1. OH-terminated α-cristobalite SiO₂(101) with 4.9 single Si-OH groups per nm², band of the Hf-O stretch of OH bonded to Hf (mixed with the motion of the slab's own bonds; one mode per cell) at the reacting site after the step O-HfBr3* + H2O → O-HfBr2(OH)* + HBr (earlier: HfBr4 binds at O-H and loses Br as HBr), 1.6 nm² surface cell: PBEsol (remark: such values missed their lab check in r2SCAN+rVV10; the product may have lower forms; less sure, as it couples to atoms that were held) ν̃_harm 751 1/cm